{"formula": "Hf2Cr3Mn", "sg": "R-3m, No. 166", "case": "zirconium replacing hafnium, 1 in 8", "xc": "HSE06 hybrid DFT", "substitution energy [eV]": 0.20}
{"formula": "Al3N2P", "sg": "Cm, No. 8", "case": "silicon replacing aluminum (site 5 of 6), 1 in 36", "xc": "HSE06 hybrid DFT", "remark": "doubtful: the cell isn't fully relaxed", "substitution energy [eV]": 1.35}
{"formula": "Al2B3As3Sb2", "sg": "C2", "case": "Sn substituting for Al (site 2 of 2), 1 in 10", "xc": "HSE06 hybrid DFT", "substitution energy [eV]": 2.15}
{"formula": "stannite CZGS", "sg": "I-42m, No. 121", "case": "silicon replacing copper, 1 in 10", "xc": "DFT (PBEsol)", "substitution energy [eV]": 2.48}
{"formula": "NiHfP2", "sg": "P4/nmm, No. 129", "case": "gold replacing nickel, 1 in 8", "xc": "DFT (PBEsol)", "substitution energy [eV]": 2.40}
{"formula": "Sc3GeN", "sg": "Cmcm, No. 63", "case": "hafnium replacing scandium (14-fold site), 1 in 18", "xc": "HSE06 hybrid DFT", "substitution energy [eV]": 0.07}
{"formula": "MoSi7C8", "sg": "I-4m2", "case": "Sb substituting for Si (site 1 of 2), 1 in 14", "xc": "r²SCAN+D3(BJ)-ATM", "substitution energy [eV]": 4.01}
{"formula": "Cs3Ag3P2", "sg": "R-3m", "case": "Mg substituting for Ag, 1 in 12", "xc": "DFT (PBEsol)", "remark": "doubtful", "substitution energy [eV]": 0.35}
{"formula": "Rb4CuSi2O7", "sg": "P-1, No. 2", "case": "nitrogen replacing oxygen (site 3 of 4), 1 in 14", "xc": "DFT (PBEsol)", "remark": "doubtful", "substitution energy [eV]": 5.48}
{"formula": "Nb2AsP", "sg": "C2, No. 5", "case": "molybdenum replacing niobium (site 5 of 5), 1 in 16", "xc": "rev-vdW-DF2", "remark": "doubtful: it includes the strain energy of another functional's geometry", "substitution energy [eV]": 0.98}
{"formula": "Cd8SSe7", "sg": "P3m1, No. 156", "case": "zinc replacing cadmium (site 7 of 8), 1 in 24", "xc": "DFT-LDA", "remark": "doubtful: it includes the strain energy of another functional's geometry", "substitution energy [eV]": -0.31}
{"formula": "Pd2Si", "sg": "P31m", "case": "Sn substituting for Pd (4-fold site), 1 in 18", "xc": "r²SCAN-L", "remark": "doubtful: it includes the strain energy of another functional's geometry", "substitution energy [eV]": 3.12}
{"formula": "SnGe2Si4", "sg": "P1, No. 1", "case": "thallium replacing tin (next to 1 Ge, 1 Si and 2 Sn), 1 in 4", "xc": "DFT (PBEsol)", "substitution energy [eV]": 0.41}
{"formula": "2H delafossite cuprous aluminate", "case": "indium replacing copper, 1 in 8", "xc": "HSE06 hybrid DFT", "remark": "doubtful: it includes the strain energy of another functional's geometry", "substitution energy [eV]": 1.50}
{"formula": "Ti2AlN", "sg": "P6_3/mmc, No. 194", "case": "lithium replacing aluminum, 1 in 8", "xc": "mBEEF", "remark": "doubtful: it includes the strain energy of another functional's geometry", "substitution energy [eV]": 1.65}
{"formula": "h-BTO", "case": "tungsten replacing titanium (site 1 of 2), 1 in 6", "xc": "vdW-DF-C09", "remark": "doubtful: it includes the strain energy of another functional's geometry", "substitution energy [eV]": 3.73}